Computed values

Calculations on reacted B2H6 (rearranged) on pristine GaN (10-10) facet (coverage 1.01 per nm²) with r²SCAN on r²SCAN+rVV10 geometries (remark: other products may be lower) yield a change in vacuum level on adsorption (after minus before) of 0.40 eV.
With r²SCAN on r²SCAN+rVV10 geometries, we obtain for intact adsorbed Zr(NEtMe)4 on α-cristobalite SiO2(101) with 4.9 single silanols per nm² (coverage 0.61 per nm²) (remark: at best metastable, as a reacted form is lower) a change in vacuum level on adsorption (after minus before) of -0.58 eV.
With r²SCAN on r²SCAN+rVV10 geometries, we obtain for intact adsorbed Sn(NMe2)4 on bare monoclinic-phase HfO2 (-111) substrate (coverage 0.76 per nm²) a change in vacuum level on adsorption (after minus before) of -0.38 eV.
With r²SCAN on r²SCAN+rVV10 geometries, we obtain for reacted ClF3 (split into ClF2 (with no bond to the surface) and F (on H)) on AlN(0001) slab with a mixed top termination of 75% Al–NH2 and 25% Al–NH3 (coverage 1.00 per nm²) (remark: the slab has an unscreened polarization field; other products may be lower) a change in vacuum level on adsorption (after minus before) of 2.33 eV.
Calculations on reacted AlCl3 (split into AlCl2 (on O and Zn) and Cl (on Zn)) on hydroxylated (0001) surface of wurtzite ZnO with 5.6 bridging OH groups per nm² (coverage 0.92 per nm²) with r²SCAN on r²SCAN+rVV10 geometries (remark: the slab has an unscreened polarization field; other products may be lower) yield a change in vacuum level on adsorption (after minus before) of 2.20 eV.
With r²SCAN on r²SCAN+rVV10 geometries, we obtain for intact adsorbed SiCl4 on hydroxylated anatase TiO2(001) surface (4.7 terminal OH/nm²) (coverage 0.78 per nm²) (remark: the real surface's full reconstruction is left out) a change in vacuum level on adsorption (after minus before) of 0.16 eV.
Calculations on reacted SiMe3Cl (split into C3H9Si (on O) and Cl (on Y)) on fluorinated (111) face of bixbyite-structured Y2O3 carrying 3.1 bridging fluorine atoms per square nanometer (coverage 0.52 per nm²) with r²SCAN on r²SCAN+rVV10 geometries (remark: other products may be lower) yield a change in vacuum level on adsorption (after minus before) of -0.01 eV.
Calculations on intact adsorbed HCOOH on In2O3(111) (bixbyite, clean surface) (coverage 0.56 per nm²) with r²SCAN on r²SCAN+rVV10 geometries (remark: at best metastable, as a reacted form is lower; a bond of the surface opens) yield a change in vacuum level on adsorption (after minus before) of 0.14 eV.
With r²SCAN on r²SCAN+rVV10 geometries, we obtain for reacted Mo(CO)6 (split into C5MoO5 (on Ge and Si) and CO (on Si)) on p(2×2) asymmetric-dimer phase of clean Si0.5Ge0.5(100) (coverage 0.82 per nm²) (remark: one random arrangement of the alloy; other products may be lower) a change in vacuum level on adsorption (after minus before) of 0.04 eV.
With r²SCAN on r²SCAN+rVV10 geometries, we obtain for the adsorbed product of the step WF6 → WF5* + F* on bare MgO(100) (coverage 0.71 per nm²) (remark: the product may have lower forms) a change in vacuum level on adsorption (after minus before) of 1.55 eV.
With r²SCAN on r²SCAN+rVV10 geometries, we obtain for intact adsorbed 2,2,6,6-tetramethyl-3,5-heptanedione (enol) on β-Si3N4(0001) with 6.0 NH2 and 6.0 NH per nm² (coverage 0.67 per nm²) a change in vacuum level on adsorption (after minus before) of -0.08 eV.
With r²SCAN on r²SCAN+rVV10 geometries, we obtain for reacted SiMe3Cl (split into C3H9Si (on O) and Cl (on Zr)) on bare monoclinic-phase ZrO2 (001) substrate (coverage 0.93 per nm²) (remark: the surface is metastable, as it has a lower form; other products may be lower) a change in vacuum level on adsorption (after minus before) of -0.18 eV.
With r²SCAN on r²SCAN+rVV10 geometries, we obtain for intact adsorbed AlMe2(OiPr) on unpassivated germanium (100) in the p(2×2) tilted-dimer structure (coverage 0.78 per nm²) a change in vacuum level on adsorption (after minus before) of -0.26 eV.
With r²SCAN on r²SCAN+rVV10 geometries, we obtain for the adsorbed product of the step CCTBA → CO* + C11H10Co2O5* (CCTBA dissociates at its Co-C bond) on bare, unpassivated (0001) surface of the α polymorph of Al2O3 (coverage 0.73 per nm²) (remark: the product may have lower forms) a change in vacuum level on adsorption (after minus before) of -0.12 eV.